r2SCAN+rVV10 gives the reaction Mo(PhEt)2 → Mo(PhEt)* + PhEt (Mo(PhEt)2 = bis(ethylbenzene)molybdenum) on pristine amorphous HfO2 (cell footprint 1.19 nm²) (remark: this method missed its lab check on barriers; a higher saddle may lie on the way; a lower path may exist; an unconfirmed saddle; one patch of a glass that a learned potential made) a transition-state energy (relative to the separated reactants) of 0.11 eV.
transition-state theory on rev-vdW-DF2//r2SCAN+rVV10 gives the reaction Mo(cht)(CO)3 → Mo(cht)(CO)2* + CO* (and then CO leaves to the gas; Mo(cht)(CO)3 = tricarbonyl(cycloheptatriene)molybdenum) at a full inhibitor layer of ethanol (bound by EtOH → C2H5O* + ½ H2; 6.7 per nm²), less one molecule per cell, on bare TiN(100) slab (in-plane cell area 1.78 nm², pressure of the gas 10 Pa) (remark: not checked against measurements; from a constrained structure, not a true saddle; with estimated vibrations) a log10 of the net rate per site in s⁻¹, ignoring competing reactions (150 °C) of -20.3, a log10 of the net rate per site in s⁻¹, ignoring competing reactions (250 °C) of -17.0 and a log10 of the net rate per site in s⁻¹, ignoring competing reactions (350 °C) of -14.8.
transition-state theory on r2SCAN+rVV10 predicts that the reaction Hf(NMe2)4 → C8H23HfN4* + H* (by C-H scission; Hf(NMe2)4 = tetrakis(dimethylamido)hafnium) at a full inhibitor layer of pinacolborane (bound by HBpin → BC6H12O2* + ½ H2; 2.7 per nm²), less one molecule per cell, on bare tungsten(110) (in-plane cell area 1.48 nm², pressure of the gas 10 Pa) (remark: not checked against measurements; other bonds change too; with estimated vibrations) has a log10 of the reverse rate constant in s⁻¹ (250 °C) of -1.1.
ωB97M-V//r2SCAN+rVV10 predicts that the reaction O-H* + CCTBA → O-Co2(CO)6(C6H10·H)* (CCTBA = dicobalt hexacarbonyl tert-butylacetylene) on methylated amorphous SiO2 as a model for SiOCH, with 2.8 Si–CH3 nm⁻² and 1.4 OH nm⁻² (cell footprint 1.45 nm²) (remark: not checked against measurements; its electronic state is in doubt; one patch of a glass that a learned potential made; the slab may have a lower form) has a reaction energy (from the separated reactants to the adsorbed products) of 0.02 eV.